Formula; Symmetry; System; Method; Remark; Hole mass (harmonic mean over directions) [m_e]
PtTeCl2; P-1; sheet, 4 layers; r²SCAN+rVV10; doubtful; 1.893
monoclinic SnTiHf2S8; C2/m, monoclinic; -; DFT (r2SCAN); -; 0.887